DFT results

Q: What does r²SCAN give for an O atom (bonded to 1 In and 3 Zn; 3.26 Å from the defect) at an O vacancy (charge +2; the missing O was bonded to 2 In and 1 Ga; nearest metals In at 2.6 Å, In at 2.6 Å, Zn at 2.8 Å, In at 2.9 Å and Ga at 3.1 Å) in amorphous InGaZnO₄ generated with a cooling rate of 270 K/ps (remark: not checked against measurements; a learned potential made the glass; without the cell's charged background, about 0.2 eV higher per unit of positive charge; with the core hole its sign may differ)?
A: The initial-state O 1s binding-energy shift (relative to its element's mean in the defect-free film) is 0.33 eV and the initial-state O 1s binding-energy shift (relative to the same atom without the defect) is 0.47 eV.